[r²SCAN] tetragonal CaMnSn in No. 129: r.m.s. amplitude of thermal vibration of Ca along the c-axis at T = 298 K = 0.107 Å, √⟨u_⊥c²⟩ of Ca at 298 K = 0.103 Å, r.m.s. amplitude of thermal vibration of Mn along the c-axis at T = 298 K = 0.094 Å, √⟨u_⊥c²⟩ of Mn at 298 K = 0.105 Å, r.m.s. amplitude of thermal vibration of Sn along the c-axis at T = 298 K = 0.101 Å, √⟨u_⊥c²⟩ of Sn at 298 K = 0.090 Å
[r²SCAN] orthorhombic MgCd2S3 in No. 44: S rms displacement from equilibrium along a, ⟨u_a²⟩^(1/2), at 298 K = 0.111 Å, RMS atomic displacement (S, b axis, 298 K) = 0.112 Å, r.m.s. amplitude of thermal vibration of S along the c-axis at T = 298 K = 0.113 Å
[r²SCAN] hexagonal Nd3MnAlS7 in No. 173: r.m.s. amplitude of thermal vibration of S along the c-axis at T = 298 K = 0.093 Å, √⟨u_⊥c²⟩ of S at 298 K = 0.091 Å
[r²SCAN] trigonal ordered Mg0.5Zn0.5Se0.5S0.5 in No. 156: r.m.s. amplitude of thermal vibration of Mg along the c-axis at T = 298 K = 0.113 Å, √⟨u_⊥c²⟩ of Mg at 298 K = 0.117 Å, r.m.s. amplitude of thermal vibration of Zn along the c-axis at T = 298 K = 0.113 Å, √⟨u_⊥c²⟩ of Zn at 298 K = 0.115 Å, r.m.s. amplitude of thermal vibration of Se along the c-axis at T = 298 K = 0.101 Å, √⟨u_⊥c²⟩ of Se at 298 K = 0.110 Å
[r²SCAN+U] trigonal AgCoInF6 in No. 163: r.m.s. amplitude of thermal vibration of Ag along the c-axis at T = 298 K = 0.125 Å, √⟨u_⊥c²⟩ of Ag at 298 K = 0.133 Å, r.m.s. amplitude of thermal vibration of Co along the c-axis at T = 298 K = 0.151 Å, √⟨u_⊥c²⟩ of Co at 298 K = 0.104 Å, r.m.s. amplitude of thermal vibration of In along the c-axis at T = 298 K = 0.145 Å, √⟨u_⊥c²⟩ of In at 298 K = 0.102 Å
[r²SCAN] tetragonal Ta2RuPtSn2 in No. 122: r.m.s. amplitude of thermal vibration of Ta along the c-axis at T = 298 K = 0.057 Å, √⟨u_⊥c²⟩ of Ta at 298 K = 0.058 Å, r.m.s. amplitude of thermal vibration of Ru along the c-axis at T = 298 K = 0.057 Å, √⟨u_⊥c²⟩ of Ru at 298 K = 0.058 Å, r.m.s. amplitude of thermal vibration of Pt along the c-axis at T = 298 K = 0.060 Å, √⟨u_⊥c²⟩ of Pt at 298 K = 0.060 Å
[r²SCAN] orthorhombic TbAsSe in No. 62: Se rms displacement from equilibrium along a, ⟨u_a²⟩^(1/2), at 298 K = 0.083 Å, RMS atomic displacement (Se, b axis, 298 K) = 0.072 Å, r.m.s. amplitude of thermal vibration of Se along the c-axis at T = 298 K = 0.073 Å
[r²SCAN+rVV10] monoclinic BaBiCuSe3 in No. 11: Cu rms displacement from equilibrium along a, ⟨u_a²⟩^(1/2), at 298 K = 0.150 Å, RMS atomic displacement (Cu, b axis, 298 K) = 0.152 Å, r.m.s. amplitude of thermal vibration of Cu along the c-axis at T = 298 K = 0.135 Å, Se rms displacement from equilibrium along a, ⟨u_a²⟩^(1/2), at 298 K = 0.112 Å, RMS atomic displacement (Se, b axis, 298 K) = 0.098 Å, r.m.s. amplitude of thermal vibration of Se along the c-axis at T = 298 K = 0.107 Å
[r²SCAN+rVV10] Ca2SnSe3 in P-3m1: r.m.s. amplitude of thermal vibration of Ca along the c-axis at T = 298 K = 0.101 Å, √⟨u_⊥c²⟩ of Ca at 298 K = 0.095 Å, r.m.s. amplitude of thermal vibration of Sn along the c-axis at T = 298 K = 0.139 Å, √⟨u_⊥c²⟩ of Sn at 298 K = 0.123 Å, r.m.s. amplitude of thermal vibration of Se along the c-axis at T = 298 K = 0.097 Å, √⟨u_⊥c²⟩ of Se at 298 K = 0.095 Å
[r²SCAN] orthorhombic Ba4Ti3O10 in No. 42: Ba rms displacement from equilibrium along a, ⟨u_a²⟩^(1/2), at 298 K = 0.078 Å, RMS atomic displacement (Ba, b axis, 298 K) = 0.071 Å, r.m.s. amplitude of thermal vibration of Ba along the c-axis at T = 298 K = 0.077 Å, Ti rms displacement from equilibrium along a, ⟨u_a²⟩^(1/2), at 298 K = 0.067 Å, RMS atomic displacement (Ti, b axis, 298 K) = 0.072 Å, r.m.s. amplitude of thermal vibration of Ti along the c-axis at T = 298 K = 0.064 Å
[r²SCAN] monoclinic CuMg2O3 in No. 12: O rms displacement from equilibrium along a, ⟨u_a²⟩^(1/2), at 298 K = 0.068 Å, RMS atomic displacement (O, b axis, 298 K) = 0.066 Å, r.m.s. amplitude of thermal vibration of O along the c-axis at T = 298 K = 0.075 Å
[r²SCAN+rVV10] monoclinic CsAuSe3 in No. 15: Se rms displacement from equilibrium along a, ⟨u_a²⟩^(1/2), at 298 K = 0.153 Å, RMS atomic displacement (Se, b axis, 298 K) = 0.179 Å, r.m.s. amplitude of thermal vibration of Se along the c-axis at T = 298 K = 0.160 Å
[r²SCAN] Na2Mo2O7 in Cmce: O rms displacement from equilibrium along a, ⟨u_a²⟩^(1/2), at 298 K = 0.111 Å, RMS atomic displacement (O, b axis, 298 K) = 0.119 Å, r.m.s. amplitude of thermal vibration of O along the c-axis at T = 298 K = 0.126 Å
[r²SCAN] La3MnAlS7 in P63: r.m.s. amplitude of thermal vibration of La along the c-axis at T = 298 K = 0.102 Å, √⟨u_⊥c²⟩ of La at 298 K = 0.088 Å, r.m.s. amplitude of thermal vibration of Mn along the c-axis at T = 298 K = 0.098 Å, √⟨u_⊥c²⟩ of Mn at 298 K = 0.103 Å, r.m.s. amplitude of thermal vibration of Al along the c-axis at T = 298 K = 0.081 Å, √⟨u_⊥c²⟩ of Al at 298 K = 0.095 Å
[r²SCAN] Ba2CuO2F in R-3m: r.m.s. amplitude of thermal vibration of Ba along the c-axis at T = 298 K = 0.151 Å, √⟨u_⊥c²⟩ of Ba at 298 K = 0.111 Å, r.m.s. amplitude of thermal vibration of Cu along the c-axis at T = 298 K = 0.152 Å, √⟨u_⊥c²⟩ of Cu at 298 K = 0.130 Å, r.m.s. amplitude of thermal vibration of O along the c-axis at T = 298 K = 0.160 Å, √⟨u_⊥c²⟩ of O at 298 K = 0.126 Å
[r²SCAN+U+rVV10] orthorhombic TiOCl (titanium(III) oxychloride) in No. 59: Ti rms displacement from equilibrium along a, ⟨u_a²⟩^(1/2), at 298 K = 0.081 Å, RMS atomic displacement (Ti, b axis, 298 K) = 0.066 Å, r.m.s. amplitude of thermal vibration of Ti along the c-axis at T = 298 K = 0.097 Å, O rms displacement from equilibrium along a, ⟨u_a²⟩^(1/2), at 298 K = 0.088 Å, RMS atomic displacement (O, b axis, 298 K) = 0.064 Å, r.m.s. amplitude of thermal vibration of O along the c-axis at T = 298 K = 0.109 Å
[r²SCAN+rVV10] LiAsF6·3H2O in P63mc: r.m.s. amplitude of thermal vibration of O along the c-axis at T = 298 K = 0.148 Å, √⟨u_⊥c²⟩ of O at 298 K = 0.153 Å, r.m.s. amplitude of thermal vibration of F along the c-axis at T = 298 K = 0.233 Å, √⟨u_⊥c²⟩ of F at 298 K = 0.165 Å
[r²SCAN] orthorhombic TiRu3O8 in No. 71: Ti rms displacement from equilibrium along a, ⟨u_a²⟩^(1/2), at 298 K = 0.081 Å, RMS atomic displacement (Ti, b axis, 298 K) = 0.080 Å, r.m.s. amplitude of thermal vibration of Ti along the c-axis at T = 298 K = 0.064 Å, Ru rms displacement from equilibrium along a, ⟨u_a²⟩^(1/2), at 298 K = 0.049 Å, RMS atomic displacement (Ru, b axis, 298 K) = 0.049 Å, r.m.s. amplitude of thermal vibration of Ru along the c-axis at T = 298 K = 0.055 Å
[r²SCAN] orthorhombic CsIO3 (cesium iodate) in No. 31: O rms displacement from equilibrium along a, ⟨u_a²⟩^(1/2), at 298 K = 0.153 Å, RMS atomic displacement (O, b axis, 298 K) = 0.156 Å, r.m.s. amplitude of thermal vibration of O along the c-axis at T = 298 K = 0.153 Å
[r²SCAN] orthorhombic CuAl2Si2O7F2 in No. 62: F rms displacement from equilibrium along a, ⟨u_a²⟩^(1/2), at 298 K = 0.084 Å, RMS atomic displacement (F, b axis, 298 K) = 0.078 Å, r.m.s. amplitude of thermal vibration of F along the c-axis at T = 298 K = 0.082 Å
[r²SCAN] orthorhombic Na2TeO4 (sodium tellurate) in No. 60: Na rms displacement from equilibrium along a, ⟨u_a²⟩^(1/2), at 298 K = 0.106 Å, RMS atomic displacement (Na, b axis, 298 K) = 0.120 Å, r.m.s. amplitude of thermal vibration of Na along the c-axis at T = 298 K = 0.132 Å, Te rms displacement from equilibrium along a, ⟨u_a²⟩^(1/2), at 298 K = 0.084 Å, RMS atomic displacement (Te, b axis, 298 K) = 0.068 Å, r.m.s. amplitude of thermal vibration of Te along the c-axis at T = 298 K = 0.063 Å
[r²SCAN] monoclinic SrBiCuOSe2 in No. 11: Cu rms displacement from equilibrium along a, ⟨u_a²⟩^(1/2), at 298 K = 0.140 Å, RMS atomic displacement (Cu, b axis, 298 K) = 0.149 Å, r.m.s. amplitude of thermal vibration of Cu along the c-axis at T = 298 K = 0.138 Å, O rms displacement from equilibrium along a, ⟨u_a²⟩^(1/2), at 298 K = 0.102 Å, RMS atomic displacement (O, b axis, 298 K) = 0.099 Å, r.m.s. amplitude of thermal vibration of O along the c-axis at T = 298 K = 0.106 Å
[r²SCAN] monoclinic LaZnF5 in No. 15: La rms displacement from equilibrium along a, ⟨u_a²⟩^(1/2), at 298 K = 0.084 Å, RMS atomic displacement (La, b axis, 298 K) = 0.093 Å, r.m.s. amplitude of thermal vibration of La along the c-axis at T = 298 K = 0.088 Å, Zn rms displacement from equilibrium along a, ⟨u_a²⟩^(1/2), at 298 K = 0.089 Å, RMS atomic displacement (Zn, b axis, 298 K) = 0.093 Å, r.m.s. amplitude of thermal vibration of Zn along the c-axis at T = 298 K = 0.100 Å
[r²SCAN] scheelite-type YAsO4 in I41/a: r.m.s. amplitude of thermal vibration of Y along the c-axis at T = 298 K = 0.062 Å, √⟨u_⊥c²⟩ of Y at 298 K = 0.064 Å, r.m.s. amplitude of thermal vibration of As along the c-axis at T = 298 K = 0.062 Å, √⟨u_⊥c²⟩ of As at 298 K = 0.054 Å, r.m.s. amplitude of thermal vibration of O along the c-axis at T = 298 K = 0.077 Å, √⟨u_⊥c²⟩ of O at 298 K = 0.076 Å
[r²SCAN+U] monoclinic MgTiW(PO4)3 in No. 9: W rms displacement from equilibrium along a, ⟨u_a²⟩^(1/2), at 298 K = 0.059 Å, RMS atomic displacement (W, b axis, 298 K) = 0.066 Å, r.m.s. amplitude of thermal vibration of W along the c-axis at T = 298 K = 0.061 Å, P rms displacement from equilibrium along a, ⟨u_a²⟩^(1/2), at 298 K = 0.073 Å, RMS atomic displacement (P, b axis, 298 K) = 0.066 Å, r.m.s. amplitude of thermal vibration of P along the c-axis at T = 298 K = 0.071 Å
[r²SCAN] orthorhombic Y3GaO6 in No. 36: O rms displacement from equilibrium along a, ⟨u_a²⟩^(1/2), at 298 K = 0.079 Å, RMS atomic displacement (O, b axis, 298 K) = 0.076 Å, r.m.s. amplitude of thermal vibration of O along the c-axis at T = 298 K = 0.074 Å
[r²SCAN+U] hexagonal Ba3Mn2ZrO9 in No. 194: r.m.s. amplitude of thermal vibration of Ba along the c-axis at T = 298 K = 0.084 Å, √⟨u_⊥c²⟩ of Ba at 298 K = 0.074 Å, r.m.s. amplitude of thermal vibration of Mn along the c-axis at T = 298 K = 0.053 Å, √⟨u_⊥c²⟩ of Mn at 298 K = 0.054 Å, r.m.s. amplitude of thermal vibration of Zr along the c-axis at T = 298 K = 0.053 Å, √⟨u_⊥c²⟩ of Zr at 298 K = 0.056 Å
[r²SCAN] Zn3BeO4 in Pmn21: Zn rms displacement from equilibrium along a, ⟨u_a²⟩^(1/2), at 298 K = 0.079 Å, RMS atomic displacement (Zn, b axis, 298 K) = 0.079 Å, r.m.s. amplitude of thermal vibration of Zn along the c-axis at T = 298 K = 0.081 Å, Be rms displacement from equilibrium along a, ⟨u_a²⟩^(1/2), at 298 K = 0.077 Å, RMS atomic displacement (Be, b axis, 298 K) = 0.076 Å, r.m.s. amplitude of thermal vibration of Be along the c-axis at T = 298 K = 0.076 Å
[r²SCAN] Ruddlesden-Popper SrLa2Al2O7: r.m.s. amplitude of thermal vibration of Sr along the c-axis at T = 298 K = 0.078 Å, √⟨u_⊥c²⟩ of Sr at 298 K = 0.071 Å, r.m.s. amplitude of thermal vibration of La along the c-axis at T = 298 K = 0.057 Å, √⟨u_⊥c²⟩ of La at 298 K = 0.063 Å, r.m.s. amplitude of thermal vibration of Al along the c-axis at T = 298 K = 0.076 Å, √⟨u_⊥c²⟩ of Al at 298 K = 0.055 Å
[r²SCAN] orthorhombic AlTaO4 (aluminum tantalate) in No. 60: Al rms displacement from equilibrium along a, ⟨u_a²⟩^(1/2), at 298 K = 0.062 Å, RMS atomic displacement (Al, b axis, 298 K) = 0.056 Å, r.m.s. amplitude of thermal vibration of Al along the c-axis at T = 298 K = 0.054 Å, Ta rms displacement from equilibrium along a, ⟨u_a²⟩^(1/2), at 298 K = 0.048 Å, RMS atomic displacement (Ta, b axis, 298 K) = 0.049 Å, r.m.s. amplitude of thermal vibration of Ta along the c-axis at T = 298 K = 0.053 Å
[r²SCAN] trigonal LaZrSbO6 in No. 149: r.m.s. amplitude of thermal vibration of La along the c-axis at T = 298 K = 0.069 Å, √⟨u_⊥c²⟩ of La at 298 K = 0.088 Å, r.m.s. amplitude of thermal vibration of Zr along the c-axis at T = 298 K = 0.088 Å, √⟨u_⊥c²⟩ of Zr at 298 K = 0.064 Å, r.m.s. amplitude of thermal vibration of Sb along the c-axis at T = 298 K = 0.074 Å, √⟨u_⊥c²⟩ of Sb at 298 K = 0.060 Å
[r²SCAN+U] rhombohedral CoBO3 in No. 167: r.m.s. amplitude of thermal vibration of Co along the c-axis at T = 298 K = 0.048 Å, √⟨u_⊥c²⟩ of Co at 298 K = 0.043 Å, r.m.s. amplitude of thermal vibration of B along the c-axis at T = 298 K = 0.066 Å, √⟨u_⊥c²⟩ of B at 298 K = 0.053 Å, r.m.s. amplitude of thermal vibration of O along the c-axis at T = 298 K = 0.067 Å, √⟨u_⊥c²⟩ of O at 298 K = 0.055 Å